Simulation summary

α-cristobalite SiO₂(101) slab bearing 4.9 single silanols (≡Si-OH) per square nanometer of surface, band of the C-C stretch of CH bonded to two C and Hf (the higher in wavenumber of 2 such; 2 modes per cell) at the reacting site after the step O-Hf(C5H5)(NMe2)2* → O-HfH(C5H5)(NMe2)* + MeN=CH2 (earlier: HfCp(NMe2)3 binds at O-H and loses NMe2 as HNMe2), computational cell 1.6 nm² in area; rev-vdW-DF2 (remark: not checked against measurements; the product may have lower forms); infrared intensity (per cell, field normal to the surface): 0.2 km/mol
Si(001)-(2×1):H surface (termination intact outside the sites involved), band of the Si-H stretch of SiH2 bonded to C and Cl (2 modes per cell) at the reacting site after the step SiH2Cl2(g) → SiH2Cl* + Cl* (at the two atoms of one dimer (bare Si and bare C)), computational cell 2.4 nm² in area; DFT-PBEsol (remark: not checked against measurements; the product may have lower forms; rough, from few k-points); infrared intensity (per cell, summed over both in-plane directions): 440 km/mol